[PET-OMAD-S (machine-learned potential)] ScAlN2 (C2/m) (remark: without LO-TO splitting): ω_max(Γ) = 697 cm⁻¹
[DFT-PBEsol] BaCoSiO6 (P312), using the BaIrSiO6 cell parameters (remark: without LO-TO splitting): ω_max(Γ) = 668 cm⁻¹